Simulation summary

At the r²SCAN+rVV10 level, Cd2P2Se6 [R-3] shows a K0 of 28 GPa.

At the r²SCAN+U level, monoclinic cobalt(IV) oxide [C2/m, No. 12] shows a K0 of 130 GPa.